Computed values

When cyclo[CH(SiCl3)CHCHCHCH]* on Si-terminated hexagonal MoSi2(10-11) is calculated with r2SCAN+rVV10//rev-vdW-DF2 (remark: the same calculation in rev-vdW-DF2 missed its lab check on binding energies), the harmonic free energy of adsorption at 10 Pa (200 °C) is -0.08 eV, the harmonic free energy of adsorption at 10 Pa (300 °C) is 0.21 eV and the harmonic free energy of adsorption at 10 Pa (400 °C) is 0.51 eV.